Computed values

Calculations on the 11 O atoms (those within 4 Å of the defect) at an O vacancy (charge 0; the missing O was bonded to 3 In and 1 Zn; nearest metals Zn at 1.5 Å, In at 2.0 Å, In at 2.4 Å, In at 2.7 Å and In at 3.4 Å) in a-In–Ga–Zn–O with cation ratio In:Ga:Zn = 3:1:2 with r²SCAN (remark: not checked against measurements; a learned potential made the glass; includes a lasting rearrangement of the glass) yield an initial-state ⟨EB(defect) − EB(no defect)⟩ for the O 1s level of the same atoms of 0.06 eV. Calculations on Ge on Si's site next to Ge on Si's site in alpha-quartz SiO2 in P3221 (charge -1, spin 1/2, about C1 symmetry, nucleus: Ge with 4 O at 1.79 to 1.92 Å, part of the defect and with the most spin) with DD-PBE0 on HSE06 geometries (remark: this charge is never the stable one; the sign means little, as η is near 1) yield a nuclear quadrupole coupling constant CQ of ⁷³Ge of -34.2 MHz. With PBE0-D3(BJ) on r2SCAN+rVV10 geometries, we obtain for the reaction B-N + HF → B-F + H-N of one molecule with one B-N bond in a-SiBCN containing 8 at.% H (Si28B24N54C8H10 cell) (at one 1.44 Å bond picked for a low transition state, with the attacked B bonded to 3 N, and the leaving N to 1 H, 1 B and 1 Si at angles of 116° and 118° to the bond) (remark: not checked against measurements; the glass is a bond-switching model; this glass's gap and easiest reactions may be those of defects) an energy of the unreacted molecule adjacent to the bond vs. the isolated molecule and guest-free glass of -0.61 eV. With scalar-relativistic CCSD(T), we obtain for the isolated neutral Ga–Se diatomic system (zero of energy at infinitely separated atoms, lowest electronic state obtained) (remark: not checked against measurements) an interaction energy at a separation of 1.1 Å of 67.35 eV, an interaction energy at a separation of 1.2 Å of 42.39 eV, an interaction energy at a separation of 1.3 Å of 26.32 eV, an interaction energy at a separation of 1.4 Å of 15.70 eV, an interaction energy at a separation of 1.5 Å of 8.628 eV and an interaction energy at a separation of 1.6 Å of 3.946 eV. With PBE0-D3(BJ)//ωB97X-D3(BJ), we obtain for ReF2⁻ formation by electron attachment to gas-phase ReOF2 with loss of a neutral oxygen atom (remark: not checked against measurements) a thermodynamic energy threshold E_thr at 0 K of 4.84 eV. Calculations on a Zn atom (bonded to 4 O; 2.09 Å from the defect) at an O vacancy holding one H (charge +1; as H on metal; the missing O was bonded to 2 In and 1 Zn; nearest metals In at 2.0 Å, Zn at 2.1 Å, In at 2.2 Å, In at 3.1 Å and Zn at 3.7 Å) in amorphous In-Zn oxide (In:Zn = 1:1) with LAK on r2SCAN geometries (remark: such values missed their lab check; a learned potential made the glass) yield a ⁶⁷Zn NMR quadrupolar coupling parameter C_Q of -23.8 MHz. Calculations on an O atom (bonded to 1 In and 2 Ga at 1.86 to 2.09 Å) in non-crystalline InGaZnO4 formed by cooling at 270 kelvin per picosecond (quenched, defect-free, sample ID 3) with r2SCAN with semicore states (remark: such values missed their lab check; a learned potential made the glass) yield a ¹⁷O NMR quadrupolar coupling parameter C_Q of 5.64 MHz. Calculations on hexagonal niobium telluride Nb3Te4 in P6_3/m, #176 (geometry optimized at the r²SCAN level) with PBEsol + Boltzmann transport with a constant mean free path (remark: the same calculation in r2SCAN missed its lab check; without dispersion, so weakly bound layers or chains may lie too far apart; a component's sign depends on the scattering that is assumed; so anisotropic that a polycrystal's value can lie far from the mean) yield an ordinary low-field Hall coefficient RH for B ∥ a at 295 K (negative for electrons) of -0.821 ×10⁻¹⁰ m³/C, a low-field ordinary RH (295 K, H ∥ c) of 112 ×10⁻¹⁰ m³/C and a directionally averaged low-field Hall coefficient R0 at T = 295 K of 36.7 ×10⁻¹⁰ m³/C. Calculations on the gas-phase dissociative ionization e⁻ + GeH3(OiPr) → GeH3 + OiPr⁺ (rearranged) + 2 e⁻ with ωB97M-V//ωB97X-D3(BJ) (remark: not checked against measurements) yield a thermodynamic energy threshold E_thr at 0 K of 9.26 eV. Calculations on an interstitial O2 in amorphous InGaZnO_x (In:Ga:Zn = 2:1:1) (void-edge site that at charge 0 holds triplet O2 bound end-on to In, O–In = 2.43 Å, distal O not bonded to a metal) with HSE06 (relaxed in HSE06) (remark: a learned potential made the glass; not checked against measurements, and a related check on crystals missed; one site in one model) yield an effective correlation energy U of 0.55 eV. Calculations on Se on Si's site in diamond cubic Si in Fd-3m (charge +1, spin 1/2, about Td symmetry, nucleus: Si with 4 Si at 2.36 Å, 5.92 Å from the atom with the most spin, mean of 24 alike) with r2SCAN on HSE06 geometries yield a local spin population from Voronoi analysis of 0.001 electrons. With ωB97M-V//ωB97X-D3(BJ), we obtain for IrBr2⁻ formation by gas-phase elimination of atomic Br from IrBr3⁻ (remark: not checked against measurements; a ground state's spin is unsure) a 0 K dissociation energy of 2.21 eV. With ωB97M-V//ωB97X-D3(BJ), we obtain for the gas-phase dissociation InH3(SMe2)⁺ (in loosely held pieces) → InH3⁺ (as loosely held pieces) + Me2S (remark: not checked against measurements; DFT may falsely share the charge between the ion's pieces) a 0 K dissociation energy of 2.03 eV. With r2SCAN+rVV10, we obtain for Si_i in 2H-WSe2 (remark: the spin is unsure; a lower state may be missing) a number of unpaired electrons (q = +2) of 0.0, a number of unpaired electrons (q = 0) of 0.0, a number of unpaired electrons (q = -1) of 1, a number of unpaired electrons (q = -2) of 0.0 and a m_loc(Si), q = -1, PAW-sphere projection of 0.00 Bohr magnetons. With ωB97M-V/C-PCM//B3LYP-D4, we obtain for the rupture of the Si–Br bond of the post-halogen-etch silicon model cluster Si(SiH3)3–Br by NH3(aq) (explicit solvation by 3 further H2O, 1 mol dm⁻³ etchant, by an associative mechanism) (remark: this method missed its lab check) a Δ‡G at 25 °C (greatest increase from the reactants or any preceding local minimum) of 46.6 kJ/mol and a lg(k/s⁻¹) per bond from Eyring theory at 25 °C and c(etchant) = 1 mol/L of 4.6. With rev-vdW-DF2//r2SCAN+rVV10, we obtain for the reaction Hf(acac)* + F* + Sn(acac)2(g) → Hf(acac)2* + SnF(acac)(g) at a top Hf atom (originally bonded to already come out onto the surface, 6.3 Å from its site, and has 6 F) on m-HfO2(-111) fluorinated to 18.3 F per nm² (restructured surface, 1.31 nm² supercell) (remark: not checked against measurements; the surface has many rebuilt forms, and lower ones may exist; the surface is metastable, as it has a lower form) a ligand-uptake reaction energy of -0.86 eV. With ωB97M-V//ωB97X-D3(BJ), we obtain for gaseous IrCp(thf)⁺ (cation of: (cyclopentadienyl)(tetrahydrofuran)iridium) a ground state multiplicity M of 2. With RPBE//rev-vdW-DF2, we obtain for the reaction Mo(N(CH3)2)3* → Mo(N(CH3)2)2* + N(CH3)2* on Si-terminated hexagonal MoSi2(10-11) (remark: this method puts whole depositions too far uphill) a ΔE_rxn (species adsorbed separately) of -1.15 eV. Calculations on three-coordinated Si defect (2 × Si, 1 × O neighbors) near the interface of Si(001) with HfSiO4 (distance from interface 1 0.7 Å, within Si, upper (001) face adjoining HfSiO4) with r²SCAN (remark: one site in one model; shallow levels aren't counted) yield a ground-state charge state in the p-type limit (EF at the Si VBM) of 1 e and a stable charge state at the Si CBM of 0.00 e. With r2SCAN+rVV10, we obtain for the reaction [C6H5N]H* + Ti(NMe2)4 → [C6H5N]Ti(NMe2)3* + HNMe2 (Ti(NMe2)4 = tetrakis(dimethylamido)titanium) at a full inhibitor layer of aniline (bound by aniline → C6H6N* + ½ H2; 1.9 per nm²) on Ru(0001) (clean surface) (simulation cell cross-section 1.57 nm²) a q_Bader of the reacting H atom at the transition state of 0.49 e and a q_Bader of the reacting Ti atom at the transition state of 2.04 e. Calculations on Ni on Zn's site in wurtzite ZnO in P63mc (charge +1, spin 3/2, about C3v symmetry, nucleus: Zn with 4 O at 1.95 to 2.04 Å, 3.22 Å from the atom with the most spin, mean of 3 alike) with DD-PBE0 on HSE06 geometries (remark: the isotropic part lacks core polarization) yield a ⁶⁷Zn Fermi contact parameter a of -0.83 MHz and a ⁶⁷Zn anisotropic hyperfine constant b (A∥ = a + 2b) of 0.21 MHz. Calculations on gaseous MoCl5(NMe3) (name: pentachloro(trimethylamine)molybdenum) with ωB97X-D3(BJ) yield a highest Hirshfeld spin population among the chlorine atoms of 0.08 and a Hirshfeld spin population on the trimethylamine ligand of 0.01. With optB86b-vdW on r2SCAN geometries, we obtain for Co dissolved in cubic hafnium nitride HfN in Fm-3m, #225 (element-rich limits at μi = μi(pure element) or where a vacancy formation energy reaches zero, other compounds neglected) (remark: not checked against measurements) an activation energy for interstitial diffusion at equilibrium under Hf-rich conditions, referenced to the most stable site of 4.95 eV and an activation energy for interstitial diffusion at equilibrium under N-rich conditions, referenced to the most stable site of 5.08 eV. With rev-vdW-DF2//r2SCAN+rVV10, we obtain for the reaction Ta(NMe2)5 → Ta(NMe2)4* + NMe2* (Ta(NMe2)5 = pentakis(dimethylamido)tantalum) on a-Al2O3 slab with 7.2 surface OH per nm² (simulation cell cross-section 1.11 nm²) (remark: not checked against measurements; one patch of a glass that a learned potential made; other bonds change too; the slab has a lower form) a ΔE_rxn (separated reactants → adsorbed products, surface annealed) of -1.74 eV.